Task: estimate the ωB97M-V//ωB97X-D3(BJ) result for the gas-phase addition Mo((CH3)3CN)2Cl2 + SiH2Cl2 → Mo(SiH2ClNC(CH3)3)((CH3)3CN)Cl3 (remark: not checked against measurements).
Answer: ΔH_rxn at 298 K -35.7 kJ/mol, reaction Gibbs free energy (T = 100 °C, p = 1 bar) 38.7 kJ/mol, reaction Gibbs free energy (T = 200 °C, p = 1 bar) 58.7 kJ/mol, reaction Gibbs free energy (T = 300 °C, p = 1 bar) 78.6 kJ/mol and reaction Gibbs free energy (T = 400 °C, p = 1 bar) 98.2 kJ/mol

Task: estimate the r2SCAN-D4//ωB97X-D3(BJ) result for the vapor-phase conversion of HfI4 to Hf(CH3N(CH3)NH)I3 by protonolysis with (CH3)2NNH2 (byproduct HI) (remark: the same calculation in ωB97M-V missed its lab check on transition metals' reaction enthalpies).
Answer: ΔH_rxn at 298 K -3.5 kJ/mol

Q: What does PW6B95-D3(BJ)//ωB97X-D3(BJ) give for the gas-phase oxidative addition of CH3CH2I to Ni(PF3)3 to form Ni(C2H5)I(PF3)3 (remark: the same calculation in ωB97M-V missed its lab check on transition metals' reaction enthalpies; the path may end in a higher isomer of the product)?
A: The ΔH_rxn at 298 K is -51.6 kJ/mol.

Q: What does r2SCAN-D4//ωB97X-D3(BJ) give for the vapor-phase conversion of Nb(CH3)3Cl2 to Nb(N(CH3)2)(CH3)2Cl2 by ligand exchange with SiH3N(CH3)2 (byproduct SiH3CH3) (remark: not checked against measurements)?
A: The ΔH_rxn at 298 K is -88.0 kJ/mol.

Task: estimate the r2SCAN-D4//ωB97X-D3(BJ) result for the gas-phase formation of TaH2I3 and SiH3I from TaHI4 and SiH4 via ligand exchange (remark: not checked against measurements).
Answer: ΔH_rxn at 298 K 59.3 kJ/mol

Q: What does PBE0-D3(BJ)//ωB97X-D3(BJ) give for the gas-phase oxidative addition Ir(CH2CHCH2)(CO)2 + CH3OH → IrH(CH2CHCH2)(CH3O)(CO)2 (remark: the same calculation in ωB97M-V missed its lab check on transition metals' reaction enthalpies)?
A: The ΔH_rxn at 298 K is 23.6 kJ/mol.

Q: What does r2SCAN-D4//ωB97X-D3(BJ) give for the vapor-phase conversion of Al(CH3)2Cl to Al((CH3)3CNH)(CH3)2 by protonolysis with (CH3)3CNH2 (byproduct HCl)?
A: The ΔH_rxn at 298 K is 77.5 kJ/mol.

Task: estimate the PBE0-D3(BJ)//ωB97X-D3(BJ) result for the insertion reaction RuCl4 + SiH2 → Ru(SiH2Cl)Cl3 in the gas phase (remark: the same calculation in ωB97M-V missed its lab check on transition metals' reaction enthalpies; a ground state's spin is unsure).
Answer: ΔH_rxn at 298 K -384.5 kJ/mol

Task: estimate the r2SCAN-D4//ωB97X-D3(BJ) result for the vapor-phase conversion of Nb(CH3)3Cl2 to Nb(N(CH3)2)(CH3)3Cl by ligand exchange with SiH3N(CH3)2 (byproduct SiH3Cl) (remark: not checked against measurements).
Answer: ΔH_rxn at 298 K 19.7 kJ/mol

Task: estimate the r2SCAN-D4//ωB97X-D3(BJ) result for the gas-phase addition MoO2Cl2 + SiH3N(CH3)2 → MoO(N(CH3)2)(SiH3O)Cl2 (remark: not checked against measurements).
Answer: ΔH_rxn at 298 K -85.8 kJ/mol

Task: estimate the r2SCAN-D4//ωB97X-D3(BJ) result for the gas-phase abstraction SiH2Cl2 + F → SiHCl2 + HF.
Answer: ΔH_rxn at 298 K -191.1 kJ/mol

Q: What does ωB97M-V//ωB97X-D3(BJ) give for the protonolysis reaction Al(C2H5)3(g) + CH3SH(g) → Al(C2H5)2(CH3S)(g) + C2H6(g)?
A: The ΔH_rxn at 298 K is -120.5 kJ/mol, the reaction Gibbs free energy (T = 100 °C, p = 1 bar) is -115.9 kJ/mol, the reaction Gibbs free energy (T = 200 °C, p = 1 bar) is -114.4 kJ/mol, the reaction Gibbs free energy (T = 300 °C, p = 1 bar) is -112.7 kJ/mol and the reaction Gibbs free energy (T = 400 °C, p = 1 bar) is -110.9 kJ/mol.